compound  functional  result
CH3CH2CH2CH adsorbed on Al/Ni-terminated NiAl(110)  rev-vdW-DF2  smallest bond length between C of the adsorbate and Ni of the surface 2.01 Å; smallest bond length between C of the adsorbate and Al of the surface 2.02 Å; smallest bond length between H of the adsorbate and Ni of the surface 1.78 Å; d(C–H) in the adsorbate 1.15 Å; longest intra-adsorbate C-C bond length 1.54 Å
adsorbed cyclopentadiene (C5H6) on Ni(111)  rev-vdW-DF2  smallest bond length between C of the adsorbate and Ni of the surface 1.99 Å; longest intra-adsorbate C-C bond length 1.53 Å
CHCHC adsorbed on Ni-terminated δ-Ni$_{2}$Si(100) (axes b < a < c)  rev-vdW-DF2  smallest bond length between C of the adsorbate and Ni of the surface 1.90 Å; smallest bond length between C of the adsorbate and Si of the surface 1.89 Å; longest intra-adsorbate C-C bond length 1.43 Å; max. C-H bond length (adsorbate) 1.10 Å